Computed values

Task: estimate the r²SCAN result for intermetallic Cr2Pt9In [P4/mmm, #123].
Answer: ΔH_f -0.4 eV atom⁻¹